| Compound | Symmetry | System | Method | Remark | Result |
|---|---|---|---|---|---|
| beryllium thallium chloride (BeTlCl₃) | C2/m, monoclinic | (110) slab, t_film = 20.4 Å | HSE | - | electron affinity χ 2.32 eV |
| W-Ir-Ni compound W₅Ir₄Ni | P4/mmm, tetragonal | - | GGA-PBEsol | - | mean atomic volume 14.4 Å3/atom |
| cesium zinc silicide (Cs₂ZnSi) | Cmcm, orthorhombic | - | PET-MAD-S 1.6 (machine-learned potential) | - | min. optical phonon freq. at Γ (imag. as negative) 39.17 cm^-1 |
| MgHfRhGa | F-43m | - | rSCAN | - | density of states N(E) averaged over approximately EF ± 0.4 eV 0.423 states/eV per atom |
| MgBi2O6 | P42/mnm | (001) surface, 19.6 Å film | HISS+SOC | - | electron affinity χ 6.15 eV |
| hafnium niobium phosphide (HfNb₂P) | Cmcm, orthorhombic | (010) slab, t_film = 4.9 Å | r²SCAN | - | surface energy γ 2.35 J m⁻² |
| Sr-Ga-Sn compound Sr₃Ga₂Sn₃ | P2₁/m, monoclinic | Zn incorporated on the Sn sublattice (9-fold site), 1/12 substitution | HSE | - | calculated E_LUMO − E_HOMO 0.000 eV |
| zirconium tantalum molybdenum carbide (ZrTa₂MoC₃) | Cm, monoclinic | - | HSE | - | mean atomic volume 12.4 Å3/atom |
| thallium indium fluoride (TlInF₃) | C2/m, monoclinic | (010) slab, t_film = 6.5 Å | r²SCAN | - | calculated band gap 2.12 eV |
| Pd-Al compound Pd₃Al | P4/mbm, tetragonal | neutral Al vacancy, Pd-rich environment, 32 atoms per supercell | GGA-PBEsol | - | E_f 1.41 eV |
| ordered ScTe₀.₅S₀.₅ | P6₃/mmc, hexagonal | (112̄0) slab, t_film = 9.5 Å | GGA-PBEsol | - | density of states N(E) averaged over approximately EF ± 0.4 eV 0.609 states/eV per atom |
| HfFeAl5 | P4/mmm | Zn substituting for Fe, 1 in 4 | rev-vdW-DF2 | doubtful: it includes the strain energy of another functional's geometry | ΔE_sub 1.75 eV |
| La-Rh-Al compound LaRhAl₁₁ | P1̄, triclinic | neutral antisite La on the Al sublattice (next to 12 Al, 1 La and 1 Rh), 26 atoms/cell | GGA-PBEsol | - | density of states N(E) averaged over approximately EF ± 0.4 eV 0.434 states/eV per atom |
| CrRh3 | - | (100) film, about 8 Å thick, with Ga for the outermost Cr | GGA-PBEsol | - | calculated band gap 0.00 eV |
| Ba3CaFe2O9 | P-3m1 | neutral Ca-on-Ba antisite (site 1 of 2), 30-atom cell | r²SCAN | - | total spin moment ms of the cell 0.000 μ_B; maximum spin magnetic moment on a single atom 2.411 μ_B |
| ordered Cd₀.₅Hg₀.₅S₀.₅Se₀.₅ | Pm, monoclinic | Bi incorporated on the Cd sublattice (site 1 of 2), 1/8 substitution | r2SCAN+SOC | - | calculated widest band gap in the vicinity of the Fermi level 0.451 eV; calculated E_LUMO − E_HOMO 0.000 eV |
| Ba₂Pt₂Au₂BiAsSb₂ | Pm, monoclinic | - | PET-OMat-S (machine-learned potential) | - | bulk modulus 68 GPa |
| scandium nickel platinum selenide (Sc₂NiPtSe₇) | Imma, orthorhombic | - | DFT-LDA | doubtful: it includes the strain energy of another functional's geometry | mixing energy relative to Sc₂Ni₂Se₇ and Sc₂Pt₂Se₇ in the Fd3̄m structure 5.874 meV atom⁻¹ |
| ordered Hf₀.₅Zr₀.₅Sb₀.₅As₀.₅ | P3̄m1, trigonal | (112̄0) slab, t_film = 5.8 Å | r²SCAN | - | average nearest-neighbor distance ⟨dNN⟩ 2.632 Å; film thickness measured between the outermost atomic centers 4.417 Å; minimum distance between any two atoms 2.524 Å |
| gadolinium indium oxide (GdInO₃) | P6₃cm, hexagonal | - | DD-RSH-CAM | - | calculated widest band gap in the vicinity of the Fermi level 4.412 eV; calculated E_LUMO − E_HOMO 4.412 eV; maximum spin magnetic moment on a single atom 6.991 μ_B |
| Fe-Ga compound Fe₆Ga | R3̄m, rhombohedral | - | r²SCAN | - | magnetic moment 2.17 μB per atom |
| cesium magnesium iodide (CsMgI₃) | P6₃/mmc, hexagonal | (101̄0) slab, t_film = 21.1 Å | r²SCAN | - | ionisation energy 5.52 eV |
| yttrium platinum silicide (Y₂PtSi₃) | P6/mmm, hexagonal | Ge incorporated on the Si sublattice, 1/12 substitution | vdW-DF3-opt2 | doubtful: it includes the strain energy of another functional's geometry | ΔE_sub 0.26 eV |
| gallium bismuth telluride (GaBiTe₂) | R3̄m, rhombohedral | P incorporated on the Te sublattice, 1/14 substitution | DFT-LDA | doubtful: it includes the strain energy of another functional's geometry | ΔE_sub 0.30 eV |